Computed values

Task: estimate the TM result for orthorhombic Cr1 Nb5 (Cmmm, no. 65) (remark: doubtful: the cell isn't fully relaxed).
Answer: density of states within about 0.2 eV of the Fermi level 1.312 states/eV per atom